DFT results

monoclinic InSe (C2/m)
functional: PET-OMat-S+D3(BJ) (machine-learned potential)
average volume per atom: 25.2 Å³/atom